DFT results

Q: What does TASK give for H_i near the a-Hf0.5Zr0.5O2/a-SiO2 interface (distance to interface 1 = 1.3 Å, in a-SiO2, CN(O) = 1 at q = +1, CN(Si) = 1 at q = -1) (remark: one site in one model; the H stays a proton, with its electrons on the stack's own atoms; its depth differs with its charge; the same calculation in HSE06 missed its lab check)?
A: The effective correlation energy U for defect charge q = 0 is -3.48 eV.

Task: estimate the PBE0-D3(BJ)//ωB97X-D3(BJ) result for the gas-phase dissociative ionization e⁻ + Rh(OMe)2 → Rh(OMe)⁺ (rearranged) + OCH3 + 2 e⁻ (remark: not checked against measurements).
Answer: thermochemical onset at 0 K 10.12 eV

Task: estimate the r²SCAN+rVV10 result for pseudomorphic Pb on clean ZrN(100) (3 ML) (remark: the program warned about an electronic state).
Answer: work function, φ 4.07 eV, minimum interatomic distance between the first monolayer and substrate N 3.21 Å, Bader charge per atom in the first layer -0.18 e and layer-resolved Hirshfeld spin moment per atom of the top layer, absolute value 0.00 μ_B

Q: What does r²SCAN give for the Σ7 (321)[-111] symmetric tilt grain boundary in diamond-cubic Ge (remark: from thin grains and few k-points, so it can be tenths of an eV off)?
A: The theoretical electronic band gap is 0.38 eV.

Q: What does ωB97M-V//r²SCAN+rVV10 give for the etch step *OH + *OH → *O + H2O(g) (H2O forming from OH and a neighbouring OH; once the site has reacted with 2 HF) on bare rutile TiO2(110) (1.15 nm² cell) (remark: not checked against measurements; sensitive to the slab's thickness; the initial surface may have a lower form)?
A: The reaction energy with the separated products as the final state is 2.27 eV and the reaction energy to the adsorbed products, before desorption is 0.58 eV.

Q: What does LAK on r²SCAN geometries give for an O atom (bonded to 4 In; 2.74 Å from the defect) at interstitial H (charge -1; as a hydroxyl; nearest metals Zn at 2.5 Å, In at 2.5 Å, In at 2.5 Å, In at 2.7 Å and Zn at 2.9 Å) in amorphous multicomponent oxide with In, Ga and Zn cations in a mole ratio of 4:2:3 (remark: such values missed their lab check; a learned potential made the glass; it may ionize in a larger cell; metals trap two of the electrons, and in HSE06 such forms are almost never as stable as charge +1)?
A: The NQCC C_Q for ¹⁷O is -2.08 MHz.

Q: What does r²SCAN+SOC + Boltzmann transport with a constant mean free path give for Pt5TlAs in P4/mmm (r2SCAN structure) (remark: not checked against measurements)?
A: The transverse ordinary magnetoresistance Δρ/ρ0 (three-axis mean, B × mean free path = 100 T·nm) is 1.1 %, the transverse ordinary magnetoresistance Δρ/ρ0 (three-axis mean, B × mean free path = 1000 T·nm) is 45 %, the longitudinal orbital MR ratio [ρ(B) − ρ(0)]/ρ(0) at Bℓ = 100 T nm, three-axis mean is 0.30 % and the longitudinal orbital MR ratio [ρ(B) − ρ(0)]/ρ(0) at Bℓ = 1000 T nm, three-axis mean is 13 %.

Q: What does DLPNO-CCSD(T)/CBS//B3LYP-D4 plus ωB97M-V/SMD solvation give for Si–N bond rupture upon H3PO4 attack on the silicon nitride model compound Si(OH)3-NH2 in aqueous media (3 extra explicit H2O, [etchant] = 1 M, associative pathway) (remark: this method missed its lab check)?
A: The ΔG(separated reactants → reactant complex) at 25 °C is 0.9 kJ mol⁻¹, the activation free energy from the separated reactants to the first transition state (Si–O bond formation) at 25 °C is 8.4 kJ mol⁻¹, the relative Gibbs energy of the intermediate adduct (25 °C, separated reactants taken as zero) is -31.9 kJ mol⁻¹, the Gibbs free energy of TS2 (Si–N bond cleavage) relative to the separated reactants at 25 °C is -3.0 kJ mol⁻¹ and the product-complex free energy at 25 °C, referenced to the free reactants is -64.1 kJ mol⁻¹.

Q: What does r²SCAN+rVV10 with HSE06 band edges give for W on B's site in h-BN in P63/mmc?
A: The E_ZPL (hole capture, initial charge 0) is 3.06 eV, the Franck-Condon shift dFC for capture of a hole by a center of charge 0 is 0.70 eV, the average vibrational quantum for hole capture by a center of charge 0 is 96 meV, the lower bound on the electron–phonon coupling strength (Huang–Rhys S) for hole capture at defect charge 0 is 7.3, the classical hole capture barrier from the configuration coordinate diagram (initial charge 0) is 2.01 eV and the photoluminescence linewidth at 300 K for recombination of a valence-band hole with the defect in charge state 0 is 0.62 eV.

Task: estimate the HSE06 ΔSCF on r²SCAN+rVV10 geometries result for a surface Ge atom (bonded to H and 2 Ge, and to C of the adsorbate; 0.1 Å above the adsorbate-free surface's top heavy atom) beside reacted hexafluorobutadiene (inserted into a surface Ge-Si bond) on Si0.5Ge0.5(100)-2×1 with 1 ML of H (one on every dimer atom) (θ = 0.82 nm⁻²) (remark: its lab check passed, but had no case like this; one random arrangement of the alloy; a 3p hole stands in for the 3d one; other products may be lower).
Answer: binding energy Eb of the germanium 3d5/2 level with respect to the vacuum level of the surface without adsorbates (calibrated to one measured line) 34.18 eV and ΔEB(Ge 3d5/2) relative to the substrate line 0.49 eV

Task: estimate the HSE06 (partly with r²SCAN force constants) + T-matrix and Boltzmann transport result for Al on Hf's site in monoclinic HfO2 in P21/c (charge +1, no free-carrier scattering, 1e20 defects/cm³, averaged over directions) (remark: the same calculation in r2SCAN missed its lab check on dopants that give free carriers; the defect's scattering is probably a little low; the host's anharmonic force constants fit less well than usual; rough, as a distortion around the defect is nearly unstable).
Answer: lattice thermal conductivity at 300 K with defect scattering from force-constant changes only 9.32 W/(m·K)

Q: What does ωB97M-V without VV10//ωB97X-D3(BJ) give for gaseous WO2H (name: hydridodioxotungsten)?
A: The molecular dipole moment is 3.56 D.

Q: What does r²SCAN give for a Ru-for-Al substitution in alpha-Al2O3 in R-3c (spin state with total moment 0 μB for defect charge -1 and 1 μB for defect charge -2) (remark: one charge is never the lowest (negative U); this method missed its lab check)?
A: The trap level Et − Ev (2-/1-) is 7.03 eV and the trap depth Ec − Et (2-/1-) is 0.12 eV.

Task: estimate the ωB97M-V/SMD//B3LYP-D4 with no outer waters result for [Au(C2H7NO)(H2O)]+ in aqueous media (linear, singlet, ligand bound by 1 amine N, protonated at alcohol O; ligand, in any protonation state: ethanolamine).
Answer: Wiberg bond index between Au and the amine N of the ligand 0.47 and gold–water Wiberg bond order (WBO) 0.28

Q: What does rev-vdW-DF2 give for subsurface interstitial O under the ferromagnetic Ni(111) surface (most stable subsurface site at depths of 2.15 to 4.3 Å, 2.1 O per nm²)?
A: The O vibrational frequency (lowest of three modes, frozen lattice) is 442 1/cm, the O vibrational frequency (second highest of three modes, frozen lattice) is 443 1/cm and the O vibrational frequency (highest of three modes, frozen lattice) is 466 1/cm.

Q: What does LAK on r²SCAN geometries give for an O vacancy holding one H (charge 0; as H on metal; the missing O was bonded to 1 In and 2 Ga; nearest metals In at 1.6 Å, Ga at 2.0 Å, Ga at 2.7 Å, Ga at 3.5 Å and In at 3.7 Å) in amorphous InGaO_x (In/Ga = 1/1) (remark: not checked against measurements; a learned potential made the glass; this form is never the stable one in HSE06)?
A: The In, Ga and H hyperfine-induced ESR width (SD of the full spectrum about its centre) is 521.9 mT, the rms width of the whole ESR spectrum from In, Ga and H hyperfine coupling with the dominant nucleus omitted is 8.2 mT and the PR_spin (fraction of cell, ≈180 atoms) is 0.029.